bare Mo(110), reaction OMe* → H2C=O* + H* (ligand's decomposition on a metal; following MeOH → OMe* + H), 1.12 nm² cell | rev-vdW-DF2//r²SCAN+rVV10 (remark: not checked against measurements) | reaction energy ΔE 0.20 eV | ΔEr to the product at the lowest-energy site found -0.25 eV